Simulation summary

[rev-vdW-DF2//r2SCAN+rVV10] bare Mo(110) surface, inhibitor layer of butanethiol (bound by BuSH → C4H9S* + ½ H2), slab cell with a surface area of 1.54 nm² (remark: r2SCAN+rVV10 missed its lab check on layers' densities and losses): reaction energy per added molecule (from 0 to 0.7 per nm²) = -2.81 eV, reaction energy per added molecule (from 0.7 to 1.3 per nm²) = -2.77 eV, reaction energy per added molecule (from 1.3 to 2 per nm²) = -2.76 eV, reaction energy per added molecule (from 2 to 2.6 per nm²) = -2.82 eV, reaction energy per added molecule (from 2.6 to 3.3 per nm²) = -2.48 eV, reaction energy per added molecule (from 3.3 to 3.9 per nm²) = -2.52 eV
[ωB97M-V//r2SCAN+rVV10] SiOCH, modeled as methylated amorphous SiO2 with 2.8 Si-CH3 and 1.4 OH per nm², inhibitor layer of benzoic acid (bound by PhCOOH + OH* → C7H5O2* + H2O), slab cell with a surface area of 1.45 nm² (remark: r2SCAN+rVV10 missed its lab check on layers' densities and losses; another form might fill its gaps; one patch of a glass that a learned potential made; the slab may have a lower form; this layer may not form): reaction energy per added molecule (from 0 to 0.7 per nm²) = -0.17 eV, reaction energy per added molecule (from 0.7 to 1.4 per nm²) = 0.89 eV
[rev-vdW-DF2] bare Pt(111), ordered monolayer of the thiol C12H26S (R-SH → RS* + ½ H2, R = dodecyl) (remark: not checked against measurements; a small difference, which magnifies errors): reaction energy per added molecule (on going from 3.75 to 4.28 per nm², negative if favourable) = -2.0 eV, reaction energy per added molecule (on going from 4.28 to 5.00 per nm², negative if favourable) = -1.4 eV
[HSE06-D3(BJ)//r2SCAN+rVV10] non-crystalline Al2O3 with 7.2 surface OH groups per square nanometer, inhibitor layer of ethanol (bound by EtOH + OH* → C2H5O* + H2O), slab cell with a surface area of 1.11 nm² (remark: r2SCAN+rVV10 missed its lab check on layers' densities and losses; one patch of a glass that a learned potential made; the slab has a lower form): reaction energy per added molecule (from 5.4 to 6.3 per nm²) = 0.45 eV
[HSE06-D3(BJ)//r2SCAN+rVV10] Cu2O(100) with 5.6 bridging OH per nm² (a model of copper's native oxide), inhibitor layer of trimethoxy(propyl)silane (bound by Si(nPr)(OMe)3 + H* → SiC5H13O2* + CH4O), 1.43 nm² cell (remark: r2SCAN+rVV10 missed its lab check on layers' densities and losses; this layer may not form): reaction energy per added molecule (from 0 to 0.7 per nm²) = -1.11 eV, reaction energy per added molecule (from 0.7 to 1.4 per nm²) = -1.26 eV, reaction energy per added molecule (from 1.4 to 2.1 per nm²) = -0.69 eV, reaction energy per added molecule (from 2.1 to 2.8 per nm²) = -0.05 eV
[BEEF-vdW on rev-vdW-DF2 geometries] pristine Co(0001), ordered monolayer of the amine C8H19N (R-NH2 → RNH2*, R = octyl) (remark: not checked against measurements; a small difference, which magnifies errors): reaction energy per added molecule (on going from 3.81 to 4.76 per nm², negative if favourable) = -1.2 eV, reaction energy per added molecule (on going from 4.76 to 5.44 per nm², negative if favourable) = -0.2 eV
[optB88-vdW//r2SCAN+rVV10] amorphous Si3N4 with 4.3 NH2 and 4.3 NH per 100 Å² of surface, inhibitor layer of iodoethane (bound by EtI + H* → C2H5* + HI), slab cell with a surface area of 1.16 nm² (remark: r2SCAN+rVV10 missed its lab check on layers' densities and losses; one patch of a glass that a learned potential made; the slab has a lower form; this layer may not form): reaction energy per added molecule (from 0 to 0.9 per nm²) = 0.08 eV, reaction energy per added molecule (from 0.9 to 1.7 per nm²) = 0.14 eV, reaction energy per added molecule (from 1.7 to 2.6 per nm²) = 0.19 eV, reaction energy per added molecule (from 2.6 to 3.4 per nm²) = 0.12 eV, reaction energy per added molecule (from 3.4 to 4.3 per nm²) = 0.06 eV
[HSE06-D3(BJ)//r2SCAN+rVV10] non-crystalline HfO2 with 6.7 surface OH groups per square nanometer, inhibitor layer of hexamethyldisilazane (bound by SiMe3(NHSiMe3) + H* → SiC3H9* + SiC3H11N), slab cell with a surface area of 1.19 nm² (remark: r2SCAN+rVV10 missed its lab check on layers' densities and losses; one patch of a glass that a learned potential made; this layer may not form): reaction energy per added molecule (from 0 to 0.8 per nm²) = -0.87 eV, reaction energy per added molecule (from 0.8 to 1.7 per nm²) = -1.00 eV, reaction energy per added molecule (from 1.7 to 2.5 per nm²) = -0.66 eV, reaction energy per added molecule (from 2.5 to 3.3 per nm²) = -0.37 eV
[optB88-vdW//r2SCAN+rVV10] bare TiN(100), inhibitor layer of acetylacetone (enol) (bound by Hacac → C5H7O2* + ½ H2), 1.78 nm² cell (remark: r2SCAN+rVV10 missed its lab check on layers' densities and losses; its electronic state is in doubt): reaction energy per added molecule (from 3.4 to 3.9 per nm²) = -0.14 eV
[BEEF-vdW on rev-vdW-DF2 geometries] pristine Au(111), ordered monolayer of the thiol C12H26S (R-SH → RS* + ½ H2, R = dodecyl) (remark: not checked against measurements; without the metal adatoms that real thiolates bind; without the herringbone reconstruction; a small difference, which magnifies errors): reaction energy per added molecule (on going from 3.92 to 4.58 per nm², negative if favourable) = -1.0 eV, reaction energy per added molecule (on going from 4.58 to 5.49 per nm², negative if favourable) = 1.1 eV
[r2SCAN+rVV10] bare W(110), inhibitor layer of pinacolborane (bound by HBpin → BC6H12O2* + ½ H2), 1.48 nm² cell (remark: this method missed its lab check on layers' densities and losses; its electronic state is in doubt; this form may be reached only by further steps): reaction energy per added molecule (from 2.7 to 3.4 per nm²) = 3.26 eV
[BEEF-vdW on rev-vdW-DF2 geometries] bare anatase TiO2(101), ordered monolayer of the thiol C11H22S (R-SH → RS* + H*, R = undec-10-enyl, H* on a surface anion) (remark: not checked against measurements; a small difference, which magnifies errors; at one density or more, protons moved, so the layer isn't quite the equation's product): reaction energy per added molecule (on going from 2.58 to 3.45 per nm², negative if favourable) = -0.9 eV, reaction energy per added molecule (on going from 3.45 to 5.17 per nm², negative if favourable) = -0.3 eV